half-Heusler MnNiSb [F-43m] was studied in r2SCAN, where its strain at the best simple match to MgAl2O4(001) that keeps its symmetry equals 2.9 %. Within r2SCAN, MnFe4Co5 [P4/mmm] is found to have a strain at the best simple match to MgAl2O4(001) that keeps its symmetry of 0.6 %.